Calculated properties

- rock-salt SnTe (space group Fm-3m), Al substituting for Sn, 1 in 16: PET-OMat-S (machine-learned potential) substitution energy 0.41 eV
- CuAl3 (space group P-3m1, trigonal), substitutional germanium impurity at the aluminum site (GeAl) (next to 9 Al and 3 Cu), substitution level 1/27: DFT (LDA) (remark: doubtful: it includes the strain energy of another functional's geometry) substitution energy 0.52 eV